Computed values

DFT-r2SCAN run on Ge at the coincidence interface of Cu(111) with N-terminated WC-type TaN(0001), substituting on the most open Cu site, one solute atom per 0.66 nm², matched at 4:3 surface cells, rotated by 30°, TaN strained by -0.6% and -0.6% (remark: not checked against measurements; an idealized interface, with no sites tried inside the TaN) finished: energy change on moving the solute from a substitutional site in bulk Cu to the segregation site = 0.11 eV
LC-ωPBE-D3(BJ)/SMD//B3LYP-D4 run on HF-mediated In–As bond scission in the InAs model cluster In(OH)₂(H₂O)-AsH₂ in water, microsolvated by 3 extra waters, 1 mol/L etchant, metal binds the entering ligand first (remark: this method missed its lab check; in ωB97M-V/SMD it lies below a neighboring minimum, so is no barrier from that side; includes the metal's uptake of water; the metal may hold too few waters) finished: Gibbs energy ΔG of the In–As bond-breaking transition state TS3 at 25 °C referenced to infinitely separated reactants = 10.1 kJ mol⁻¹
rev-vdW-DF2 run on clean Ta(110), ordered monolayer of the phosphonic acid C6H7O3P (R-PO(OH)2 → RPO3* + H2, R = phenyl), Γ = 5.21 molecules nm⁻², 2/cell (remark: not checked against measurements) finished: per-molecule reaction energy ΔEr (from the uncoated surface and gaseous reactant, ΔEr < 0 favorable) = -3.88 eV, reaction energy per unit area relative to the uncoated surface and gas-phase molecules (negative = favorable) = -20.2 eV/nm², work function of the surface without the monolayer = 5.02 eV
r²SCAN with a full core hole run on gallium zinc oxide (amorphous, 1 Ga per 5 Zn), mean spectrum of 56 random O atoms, without defects, with a broadening of 1 eV, energy calibration based on the measured peak position of ZnO (remark: not checked against measurements; a learned potential made the glass) finished: σ_abs at the only O K-edge peak = 1.00 Mb
harmonic transition-state theory on RPBE//rev-vdW-DF2 run on the reaction O2* → 2 O* on Rh(111) precovered with 1.3 hfac per nm², 1.57 nm² cell, hfac: hexafluoroacetylacetonate finished: log10(kf/s⁻¹) at 200 °C = 12.0, log10(kf/s⁻¹) at 300 °C = 12.2, log10(kf/s⁻¹) at 400 °C = 12.3, log₁₀(k_−1/s⁻¹), reverse step, per site with θ = 1 for each reacting adsorbate, T = 300 °C = -8.7
r²SCAN ΔSCF on r²SCAN+rVV10 geometries run on hydroxylated hexagonal La2O3(0001), with 10.0 OH per nm², surface O atom (bonded to O and 5 La; 3.5 Å below the adsorbate-free surface's top heavy atom) beside reacted XeF2 (split into Xe (with no bond to the surface) and 2 × F (on La)), coverage 0.83 per nm² (remark: its lab check passed, but had no case like this; one of several forms of this termination; the surface is metastable, as it has a lower form; the substrate's O line converged slowly; other products may be lower; a little less sure, as it converged slowly) finished: O 1s chemical shift referenced to the substrate's own O 1s line = 3.06 eV, O 1s core-level shift from the substrate line (final-state part only) = 0.41 eV
rev-vdW-DF2 run on CH₃CH₂OH/Ru(0001) (methylcyclopentadienyl precoverage 1.9 nm⁻²), surface cell area 1.59 nm² finished: minimum adsorbate–surface O–Ru distance = 2.37 angstrom, maximum C-H bond length within the adsorbate = 1.11 angstrom, C–C bond length in the adsorbate = 1.51 angstrom, internal C-O bond length of the adsorbate = 1.45 angstrom, internal O-H bond length of the adsorbate = 0.99 angstrom
HSE06 on r²SCAN+rVV10 geometries run on freestanding (101)-oriented HfO₂ thin film 8 cation layers thick, cut from the ferroelectric orthorhombic Pca2_1 phase, polar axis along c, 1 HF adsorbed on each surface per 36 Å² cell (remark: not checked against measurements; the bare film is only metastable; it may have no barrier to the lower form; sensitive to the arrangement of H; only metastable) finished: shift in bulk-based ionization potential from the bare-slab value (averaged over both surfaces) = 1.21 eV
DFT-r2SCAN run on hafnium diboride [P6/mmm], platinum diffusing interstitially finished: q_Bader(Pt) at the transition state = -1.12 e, Pt magnetic moment at the saddle point = 0 μB, relaxation volume at the saddle point = 30.1 Å^3, minimum Pt-B distance at the transition state = 1.94 angstrom, minimum Pt-Hf distance at the transition state = 2.24 angstrom
harmonic transition-state theory on optB88-vdW//rev-vdW-DF2 run on reaction Ni(CH2CHCH2)2* → Ni(CH2CHCH2)* + CH2CHCH2* on Ni-terminated δ-Ni2Si(100) (axes b < a < c) precovered with 5.7 Cl per nm², surface cell area 1.05 nm² (remark: the same calculation in rev-vdW-DF2 missed its lab check on clean surfaces' barriers; the saddle has no imaginary mode on a rigid slab; close to its periodic image, so may depend on the cell's size; may be too fast, as any rise to the separated fragments isn't counted) finished: log10(kf/s⁻¹) at 200 °C = 7.2, log10(kf/s⁻¹) at 300 °C = 8.2, log10(kf/s⁻¹) at 400 °C = 8.9, log10 of the reactive uptake coefficient at 300 °C, excluding site blocking by the layer = 0.0
RPBE//r²SCAN+rVV10 run on hydrogen-passivated Si₀.₅Ge₀.₅(100)-2×1 surface with a single H bonded to every dimer atom, etch step (*Ge)(*Si)Ge(OH)2 + H2O(g) → (*Si)Ge(OH)3 + *GeH (H2O breaking the Ge-Ge back bond; once the site has reacted with 1 H2O), at the Ge coordinated before reaction to two O (1.79, 1.80 Å), one Si (2.40 Å) and one Ge (2.44 Å), the 2.44 Å bond breaking, 1.22 nm² cell (remark: not checked against measurements; one random arrangement of the alloy) finished: adsorption energy ΔE_ads of the unreacted species (more negative = more strongly bound) = -0.19 eV, energy of the product state with respect to the non-interacting reactants = 0.78 eV
HSE06 on r²SCAN geometries run on amorphous multicomponent oxide with In, Ga and Zn cations in a mole ratio of 2:3:1, Ga atom (bonded to 4 O; 3.08 Å from the defect) at an O vacancy holding two H (charge 0; as two H on metals; the missing O was bonded to 2 In and 2 Ga; nearest metals Ga at 2.2 Å, In at 2.3 Å, In at 2.4 Å, Ga at 2.5 Å and In at 3.4 Å) (remark: such values missed their lab check; a learned potential made the glass) finished: ⁷¹Ga QCC (C_Q) = 13.4 MHz
DFT-HSE06 run on monoclinic zirconium(IV) oxide, gallium–tantalum complex (GaZr–TaZr), most stable configuration of each charge state (remark: not checked against measurements) finished: hydrostatic strain-induced shift in formation energy for charge state q = 0 at ΔV/V = -1.5% = -119 meV, hydrostatic strain-induced shift in formation energy for charge state q = 0 at ΔV/V = +1.5% = 117 meV, E_form(ε_biax = -2%) − E_form(ε_biax = 0), (001) plane, q = 0 = -460 meV, E_form(ε_biax = +2%) − E_form(ε_biax = 0), (001) plane, q = 0 = 346 meV, strain-induced shift in formation energy for charge state q = 0, uniaxial stress along [100], ε = -1% = -46 meV, strain-induced shift in formation energy for charge state q = 0, uniaxial stress along [100], ε = +1% = 50 meV
HSE06 + one-dimensional multiphonon theory run on zinc monoxide, oxygen–zinc divacancy (VO–VZn), net spin moment: 1 μB for charge +1, 0 μB for charge 0 (remark: near or past the s-wave limit, so it only shows fast capture; such values missed their lab check badly, and real capture can be far faster) finished: hole trapping cross-section at 300 K, direct multiphonon mechanism, trap charge 0 before capture = 8e-14 cm², hole trapping cross-section at 150 K, direct multiphonon mechanism, trap charge 0 before capture = 1.3e-13 cm², hole trapping cross-section at 450 K, direct multiphonon mechanism, trap charge 0 before capture = 5.8e-14 cm², hole trapping coefficient at 300 K via direct multiphonon emission, trap charge state 0 prior to capture = 7.1e-07 cm³/s, activation energy of the hole capture cross section near 300 K for charge state 0 = -0.02 eV
rev-vdW-DF2 run on TaF5 adsorbed on Si-terminated TaSi2(10-12) precovered with 11.8 Si per nm², 1.53 nm² cell (remark: this method missed its lab check on clean surfaces) finished: adsorbate binding energy (negative = attractive) = -0.81 eV, change in adsorbate binding energy from the clean surface (positive = weakened, negative = strengthened) = -0.09 eV
r²SCAN molecular dynamics run on AlN(0001), with OH on three in four of the top Al atoms and H2O on the rest, recoil ejection of N from the surface, kick along the outward normal to the N atom, which has 4 N-Al bonds to the surface and lies 2.87 Å below the highest atom, 1.00 nm² cell at 0 K (remark: not checked against measurements; it passes close to another atom) finished: energy threshold for recoil-induced ejection (E_thr) = 15.7 eV, Eth(recoil)/E_removal(frozen atoms) = 1.37
DFT-r2SCAN run on substitutional Li on the Zr site in amorphous Ru₅₀Zr₅₀, mean value over the sites sampled (remark: a learned potential made the glass) finished: Bader effective charge of Li, positive for electron loss = 0.84 e, volume of the Bader basin of Li = 3.4 Å^3, atomic magnetic moment of Li = 0 μB, nearest-neighbor distance of Li = 2.64 angstrom
rev-vdW-DF2 run on the reaction Ru(PF3)3* → Ru(PF3)2* + PF3* on Al/Ru-terminated RuAl(110) finished: Ru-P separation at the saddle point for the dissociating bond = 3.66 angstrom, abs(ν_imag) at the TS, rigid slab = 16 cm-1, total net Bader charge of the adsorbed species in the TS geometry = -0.59 e, ZPE difference between transition state and initial state = -0.01 eV
DFT-r2SCAN run on titanium [P6₃/mmc], free-standing (0001) slab, 0.7 nm thick,, 3-atomic-layer-thick film (remark: magnetic here, unlike the bulk, perhaps spuriously; functionals differ widely on its moments) finished: DOS at EF = 1.18 states/(eV atom)
rev-vdW-DF2 run on single Fe adatom on uncoated TaC(100) (remark: the same calculation in r2SCAN+rVV10 missed its lab check on barriers) finished: minimum activation energy for surface diffusion by hopping = 0.269 eV
r²SCAN+rVV10 run on wurtzite GaN co-doped with Mg (37.5% of cation sites) and W (12.5% of cation sites), no applied stress, one quasirandom Ga₂₄Mg₁₈W₆N₄₈ supercell, single-domain homogeneous reversal by way of the h-BN-type structure (remark: not checked against measurements; an electronic state is unsure) finished: barrier height for polarization switching = 118.6 meV per formula unit, energy of the polarization-reversed state with respect to the starting state, for a fixed dopant arrangement = 17.2 meV per formula unit, c-axis spontaneous polarization, half the polarization change on switching = 116.5 μC/cm²
HISS run on P vacancy near the interface of Al₂O₃ on InP(001) with In surface termination, d = 2.0 Å into InP, measured from interface 1 (Al₂O₃ on the upper, cation-terminated (001) face of InP) (remark: one site in one model; shallow levels aren't counted; includes a wider rearrangement of the stack) finished: lowest-energy charge state with the Fermi level at the InP valence band edge = 3 e, q(EF = E_CBM), InP = -1 e
RPBE on r²SCAN+rVV10 geometries run on a shorted capacitor of wurtzite Al0.67Sc0.33N (0001) between Mo(110) electrodes, 8 cation planes thick, ordered alloy with zigzag chains of the rarer cation, bcc Mo strained to fit the film, single domain, with Ti in place of the metal of the electrode's first plane at its top interface (remark: not checked against measurements; an interface reacted; an energy is sensitive to the k-mesh) finished: up-polarity energy with respect to down polarity = 1.01 J/m²
RPBE + harmonic transition-state theory on rescaled rev-vdW-DF2 geometries and vibrations run on inward diffusion of O at the Pt(111) surface, the most weakly bound atom of an adsorbed layer of 10.6 O atoms/nm² (5 per cell), with the others left on the surface, from its most stable site on the surface to that up to 2.15 Å deep (remark: not checked against measurements; the layer reconstructs the surface, and other reconstructions may be lower) finished: log₁₀(k/s⁻¹) at 200 °C = -5.8, log₁₀(k/s⁻¹) at 300 °C = -2.5, log₁₀(k/s⁻¹) at 400 °C = -0.2